HSE predicts that Ca4Sn2SeO7 [Pm] has a calculated band gap of 1.38 eV.
HSE gives Cu4TiTeS3 [Cm] a calculated band gap of 1.97 eV.
HISS gives ordered Al1.5Ga0.5CO [Fmm2] (+1.6% uniaxial strain along [010], other dimensions held) a calculated band gap of 2.52 eV.
HSE gives BaMg2H6 [P4/mmm] a calculated band gap of 3.49 eV.